Q: What does r²SCAN+rVV10 give for tetragonal Cd4S2SeTe (I-42m)?
A: The mass density is 5.33 g cm⁻³, the energy relative to competing phases is 24 meV atom⁻¹ and the atomization energy per atom is 2.76 eV per atom.

Task: estimate the r²SCAN+rVV10 result for monoclinic Al14Mg3O24 (Cm).
Answer: mass density 3.62 g cm⁻³, energy relative to competing phases 26 meV atom⁻¹ and atomization energy per atom 6.39 eV per atom

Q: What does r2SCAN give for monoclinic Al11Mg17Tl (Cm)?
A: The mass density is 2.61 g cm⁻³, the energy relative to competing phases is 15 meV atom⁻¹, the atomization energy per atom is 2.44 eV per atom and the Fermi-level density of states is 0.32 per eV per atom.

Q: What does PBEsol give for monoclinic NNi2Zr6 (C2/m)?
A: The mass density is 7.19 g cm⁻³, the energy relative to competing phases is 16 meV atom⁻¹ and the Fermi-level density of states is 0.75 per eV per atom.

Q: What does r²SCAN+rVV10 give for ScGa7N8 (Cm)?
A: The mass density is 5.74 g cm⁻³, the energy relative to competing phases is 75 meV atom⁻¹ and the atomization energy per atom is 4.82 eV per atom.

Q: What does r2SCAN give for Dy3BiO3 (C2/m)?
A: The mass density is 9.44 g cm⁻³ and the energy relative to competing phases is 30 meV atom⁻¹.

Q: What does r2SCAN give for tetragonal HgTe4Zn3 (I-42m)?
A: The mass density is 6.26 g cm⁻³, the energy relative to competing phases is 6 meV atom⁻¹ and the atomization energy per atom is 2.21 eV per atom.

Task: estimate the r2SCAN result for orthorhombic Hg3Ti5 (Cmmm).
Answer: mass density 9.52 g cm⁻³, energy relative to competing phases 48 meV atom⁻¹, atomization energy per atom 3.19 eV per atom and Fermi-level density of states 0.64 per eV per atom

Task: estimate the r²SCAN+rVV10 result for tetragonal AlMo4V5 (P4/mmm).
Answer: mass density 7.75 g cm⁻³, energy relative to competing phases 33 meV atom⁻¹, atomization energy per atom 5.40 eV per atom and Fermi-level density of states 0.53 per eV per atom

As measured, CO2 (Pa-3) has a density of 1560 kg/m³ (dry ice).
Q: What does r²SCAN+rVV10 give for dry ice (CO2)?
A: The mass density is 1.81 g cm⁻³, the energy relative to competing phases is -217 meV atom⁻¹ and the atomization energy per atom is 5.85 eV per atom.

Q: What does r2SCAN give for rhombohedral Pd3Te8 (R-3)?
A: The mass density is 7.89 g cm⁻³, the energy relative to competing phases is 42 meV atom⁻¹, the atomization energy per atom is 3.00 eV per atom and the Fermi-level density of states is 0.48 per eV per atom.

Task: estimate the r2SCAN result for tetragonal CoGeLi (P4/nmm).
Answer: mass density 5.25 g cm⁻³, atomization energy per atom 3.62 eV per atom and Fermi-level density of states 0.277 per eV per atom

Q: What does r²SCAN+rVV10 give for BiS2 (C2/m)?
A: The mass density is 6.29 g cm⁻³, the energy relative to competing phases is 11 meV atom⁻¹ and the atomization energy per atom is 3.27 eV per atom.

Task: estimate the r²SCAN+rVV10 result for monoclinic Cu16Hg7ReS8Si8Te24 (Cm).
Answer: mass density 6.38 g cm⁻³, energy relative to competing phases 102 meV atom⁻¹, atomization energy per atom 3.31 eV per atom and Fermi-level density of states 0.03 per eV per atom

Q: What does PBEsol give for ε-Cu3Sb (Pmmn)?
A: The mass density is 9.06 g cm⁻³, the energy relative to competing phases is 71 meV atom⁻¹ and the Fermi-level density of states is 0.28 per eV per atom.

Q: What does r2SCAN give for monoclinic SeTi5 (C2/m)?
A: The mass density is 5.24 g cm⁻³, the energy relative to competing phases is 177 meV atom⁻¹, the atomization energy per atom is 4.62 eV per atom and the Fermi-level density of states is 0.81 per eV per atom.